Computed values

[r2SCAN+rVV10] hydroxylated α-cristobalite SiO2(101) (single silanols, 4.9 OH/nm²), band of the symmetric N-H stretch of NH2 bonded to N and Ru (one mode per cell) at the reacting site after the step O-Ru(EtCp)* + N2H4 → O-Ru(NHNH2)* + EtCpH (earlier: Ru(EtCp)(dmpd) binds at O-H and loses dmpd as Hdmpd; dmpd = 2,4-dimethylpentadienyl), 1.6 nm² supercell (remark: not checked against measurements; the product may have lower forms): per-cell infrared absorption intensity for light polarized normal to the surface = 0.7 km/mol